Simulation summary

| compound | symmetry | system | theory | remark | result |
|---|---|---|---|---|---|
| ordered Ga0.5Al0.5P | Pmn21, No. 31 | - | DFT (PBEsol) | - | lowest optical phonon frequency at Γ (imaginary shown as negative) 80.87 1/cm; average lattice thermal conductivity at 300 K 41.16 W m⁻¹ K⁻¹; average κL at 300 K (isotopically pure) 42.04 W m⁻¹ K⁻¹ |
| HfTiO4 | P21/m | - | DFT (PBEsol) | - | lowest optical phonon frequency at Γ (imaginary shown as negative) 19.67 1/cm |
| Pb2ZrTiO6 | Cm | -1.5% biaxial strain in the (010) plane | HISS | - | lowest optical phonon frequency at Γ (imaginary shown as negative) 32.98 1/cm |
| Sr2CoAuP | P4/mmm, No. 123 | - | r2SCAN meta-GGA | - | lowest optical phonon frequency at Γ (imaginary shown as negative) -45.91 1/cm |
| sodium fluoride | I4/mmm, No. 139 | - | r2SCAN+rVV10 | - | lowest optical phonon frequency at Γ (imaginary shown as negative) 102.9 1/cm |
| TiPdCu | I4mm, No. 107 | - | PET-MAD-S 1.6 (machine-learned potential) | - | lowest optical phonon frequency at Γ (imaginary shown as negative) 162.4 1/cm |
| Cs3TaSeTe3 | R3m, No. 160 | - | PET-OMat-S (machine-learned potential) | - | lowest optical phonon frequency at Γ (imaginary shown as negative) 24.13 1/cm |
| Sr3LaFe4C4 | I4mm, No. 107 | on the lattice of Ca3LaFe4C4 | r2SCAN meta-GGA | - | lowest optical phonon frequency at Γ (imaginary shown as negative) 73.25 1/cm |
| Zr8Co2NiPt | P422 | - | r2SCAN meta-GGA | - | lowest optical phonon frequency at Γ (imaginary shown as negative) 73.17 1/cm |
| 2H-silver aluminium oxide | - | -1% biaxial strain in the (0001) plane | r2SCAN meta-GGA | - | lowest optical phonon frequency at Γ (imaginary shown as negative) 48.23 1/cm; average lattice thermal conductivity at 300 K 51.14 W m⁻¹ K⁻¹; κL perpendicular to c at 300 K 55.46 W m⁻¹ K⁻¹; lattice contribution to the c-axis thermal conductivity at 300 K 42.49 W m⁻¹ K⁻¹; average κL at 300 K (isotopically pure) 51.81 W m⁻¹ K⁻¹ |
| Au2HgGeTeSSe2 | P1 | - | r2SCAN meta-GGA | doubtful: it relaxed to a cell whose proportions differ from the given one's by over 8% | lowest optical phonon frequency at Γ (imaginary shown as negative) 18.08 1/cm |
| trifluorophosphine sulfide | Pmn21, No. 31 | at 0.5 GPa | r2SCAN+D3(BJ) | - | lowest optical phonon frequency at Γ (imaginary shown as negative) 51.58 1/cm |
| Ti4GaSnN2 | P-6m2, No. 187 | - | MACE-MPA-0 (machine-learned potential) | - | lowest optical phonon frequency at Γ (imaginary shown as negative) 77.17 1/cm |
| SrLi2SiTe4 | I-42m, No. 121 | +1.6% biaxial strain in the (001) plane | MACE-MPA-0 (machine-learned potential) | - | lowest optical phonon frequency at Γ (imaginary shown as negative) 37.93 1/cm |
| elemental fluorine | P63/m, No. 176 | at 4 GPa | rVV10 | - | lowest optical phonon frequency at Γ (imaginary shown as negative) -98.90 1/cm |
| Pd3Al2 | I4/mmm, No. 139 | - | PET-OMAD-S (machine-learned potential) | - | lowest optical phonon frequency at Γ (imaginary shown as negative) 97.12 1/cm |
| TeSe2 | C2/m, No. 12 | +2% uniaxial strain along [001], other dimensions held | rVV10 | - | lowest optical phonon frequency at Γ (imaginary shown as negative) -74.23 1/cm |
| BSi2As | I-42d, No. 122 | +0.75% biaxial strain in the (001) plane | DFT (PBEsol) | - | lowest optical phonon frequency at Γ (imaginary shown as negative) 143.4 1/cm |
| ordered TlGaS1.5Se0.5 | Cm, No. 8 | - | r2SCAN+rVV10 | - | lowest optical phonon frequency at Γ (imaginary shown as negative) 34.52 1/cm |
| ScZnAlO4 | R3m, No. 160 | - | rigid-ion Morse (force field) | - | lowest optical phonon frequency at Γ (imaginary shown as negative) 129.9 1/cm |
| ordered Sr0.75Ca0.25F2 | I4/mmm, No. 139 | - | HSE06 hybrid DFT | - | lowest optical phonon frequency at Γ (imaginary shown as negative) 110.2 1/cm |
| PbSnS2 | P4/mmm, No. 123 | - | PET-OMAD-S (machine-learned potential) | - | lowest optical phonon frequency at Γ (imaginary shown as negative) -88.24 1/cm |
| lithium hexachlorozirconate | R-3, No. 148 | - | r2SCAN+D3(BJ) | - | lowest optical phonon frequency at Γ (imaginary shown as negative) 95.18 1/cm |
| corderoite (Hg3S2Cl2) | I213, No. 199 | - | r2SCAN meta-GGA | - | lowest optical phonon frequency at Γ (imaginary shown as negative) 26.09 1/cm; average lattice thermal conductivity at 300 K 0.543 W m⁻¹ K⁻¹; average κL at 300 K (isotopically pure) 0.543 W m⁻¹ K⁻¹ |
| Pt3Mg2Cu | P-3m1, No. 164 | - | HSE06 hybrid DFT | - | lowest optical phonon frequency at Γ (imaginary shown as negative) 46.37 1/cm |
| In2BiSbSe4 | P2/m, No. 10 | - | SOGGA | - | lowest optical phonon frequency at Γ (imaginary shown as negative) 43.34 1/cm |
| Y2O | P63mc | - | r2SCAN meta-GGA | - | lowest optical phonon frequency at Γ (imaginary shown as negative) 31.96 1/cm |
| ordered MgSe0.5Te0.5 | P4/mmm, No. 123 | +1.12% shear strain between [100] and [001] | r2SCAN meta-GGA | - | lowest optical phonon frequency at Γ (imaginary shown as negative) 34.43 1/cm |
| W3S2Se4 | P3m1 | on the lattice of Pt3S2Se4 | rVV10 | - | lowest optical phonon frequency at Γ (imaginary shown as negative) 39.10 1/cm |
| LiZrRuAs | F-43m | - | DFT (PBEsol) | - | lowest optical phonon frequency at Γ (imaginary shown as negative) 177.6 1/cm; average lattice thermal conductivity at 300 K 15.29 W m⁻¹ K⁻¹; average κL at 300 K (isotopically pure) 16.21 W m⁻¹ K⁻¹ |
| Sc3AsS2Se4 | Cm, No. 8 | +2.25% uniaxial strain along [010] | rVV10 | - | lowest optical phonon frequency at Γ (imaginary shown as negative) 58.52 1/cm |
| Pb2CdSn2S5 | R-3m, No. 166 | +1.5% biaxial strain in the (0001) plane | DFT (PBEsol) | - | lowest optical phonon frequency at Γ (imaginary shown as negative) 35.51 1/cm |